r²SCAN+rVV10 shifted to the HSE06 gap gives Tl5AsS4Cl2 (Amm2, orthorhombic) a refractive index at long wavelengths of 2.52, an electronic permittivity of 6.35, a refractive index at 589 nm of 2.89, a birefringence at long wavelengths of 0.227, a birefringence at 589 nm of 0.671 and an onset of direct absorption at 1 per μm of 2.14 eV. r²SCAN+rVV10 shifted to the HSE06 gap predicts that PmPbRbCl6 (P-31c, trigonal) has a refractive index at long wavelengths of 1.75, an electronic permittivity of 3.05, a refractive index at 589 nm of 1.78, a birefringence at long wavelengths of 0.045, a birefringence at 589 nm of 0.051 and a Abbe number of 29. r²SCAN shifted to the HSE06 gap predicts that AuCd2Li3O6 (C2/m, monoclinic) has a refractive index at long wavelengths of 2.23, an electronic permittivity of 4.97, a refractive index at 589 nm of 2.34, a birefringence at long wavelengths of 0.059, a birefringence at 589 nm of 0.068 and a Abbe number of 14. r²SCAN+rVV10 shifted to the HSE06 gap gives AgB12H12 (P-1, triclinic) a refractive index at long wavelengths of 2.64, an electronic permittivity of 6.97, a refractive index at 589 nm of 1.65, a birefringence at long wavelengths of 1.328, a birefringence at 589 nm of 0.279 and an onset of direct absorption at 1 per μm of 1.07 eV. r²SCAN+U shifted to the HSE06 gap gives K2Mn(SO4)2·2H2O (P-1, triclinic) a refractive index at long wavelengths of 1.56, an electronic permittivity of 2.43, a refractive index at 589 nm of 1.57, a birefringence at long wavelengths of 0.020, a birefringence at 589 nm of 0.021 and a Abbe number of 78. r²SCAN shifted to the HSE06 gap gives Sr4TiRuO8 (Cmmm) a refractive index at long wavelengths of 2.13, an electronic permittivity of 4.54, a refractive index at 589 nm of 2.22, a birefringence at long wavelengths of 0.024, a birefringence at 589 nm of 0.025 and an onset of direct absorption at 1 per μm of 3.05 eV. r²SCAN shifted to the HSE06 gap predicts that SrRbCsF4 (I4mm, tetragonal) has a refractive index at long wavelengths of 1.44, an electronic permittivity of 2.08, a refractive index at 589 nm of 1.45, a birefringence at long wavelengths of 0.006, a birefringence at 589 nm of 0.006 and a Abbe number of 86. r²SCAN+U shifted to the HSE06 gap predicts that WVZn2O6 (P2_1/c, monoclinic) has a refractive index at long wavelengths of 2.52, an electronic permittivity of 6.33, a refractive index at 589 nm of 2.49, a birefringence at long wavelengths of 0.355, a birefringence at 589 nm of 0.260 and an onset of direct absorption at 1 per μm of 1.38 eV. r²SCAN+rVV10 shifted to the HSE06 gap gives ordered CsLiPS3 (C2/m, monoclinic) a refractive index at long wavelengths of 1.99, an electronic permittivity of 3.98, a refractive index at 589 nm of 2.06, a birefringence at long wavelengths of 0.101, a birefringence at 589 nm of 0.109 and a Abbe number of 21. r²SCAN shifted to the HSE06 gap predicts that PuGaF6 (R-3m, rhombohedral) has a refractive index at long wavelengths of 1.41, an electronic permittivity of 1.98, a refractive index at 589 nm of 1.41, a birefringence at long wavelengths of 0.010, a birefringence at 589 nm of 0.011 and a Abbe number of 72. r²SCAN shifted to the HSE06 gap predicts that ordered Ba0.25Sr0.75BiO3 (P1, triclinic) has a refractive index at long wavelengths of 2.53, an electronic permittivity of 6.39, a refractive index at 589 nm of 4.65, a birefringence at long wavelengths of 0.066, a birefringence at 589 nm of 0.626 and an onset of direct absorption at 1 per μm of 1.99 eV. r²SCAN shifted to the HSE06 gap predicts that rubidium disilicate (Rb2Si2O5) (C2/c, monoclinic) has a refractive index at long wavelengths of 1.53, an electronic permittivity of 2.35, a refractive index at 589 nm of 1.54, a birefringence at long wavelengths of 0.010, a birefringence at 589 nm of 0.010 and a Abbe number of 69. r²SCAN shifted to the HSE06 gap gives AgLa4LiO8 (Cmmm, orthorhombic) a refractive index at long wavelengths of 2.15, an electronic permittivity of 4.62, a refractive index at 589 nm of 2.25, a birefringence at long wavelengths of 0.233, a birefringence at 589 nm of 0.315 and an onset of direct absorption at 1 per μm of 2.71 eV. r²SCAN+rVV10 shifted to the HSE06 gap predicts that C7H5ONS (P2_1, monoclinic) has a refractive index at long wavelengths of 1.91, an electronic permittivity of 3.64, a refractive index at 589 nm of 1.99, a birefringence at long wavelengths of 0.671, a birefringence at 589 nm of 0.794 and a Abbe number of 15. r²SCAN+U shifted to the HSE06 gap gives double perovskite MoMnBa2O6 a refractive index at long wavelengths of 2.25, an electronic permittivity of 5.08, a refractive index at 589 nm of 2.37, an onset of direct absorption at 1 per μm of 2.66 eV, a computed onset above band gap of 0.28 eV and an onset of direct absorption at 10 per μm of 3.92 eV. r²SCAN shifted to the HSE06 gap predicts that PmRa2SbO6 (Fm-3m, cubic) (remark: 4f levels left out) has a refractive index at long wavelengths of 1.96, an electronic permittivity of 3.85, a refractive index at 589 nm of 1.99, a Abbe number of 44, an onset of direct absorption at 1 per μm of 5.78 eV and a computed onset above band gap of 0.44 eV.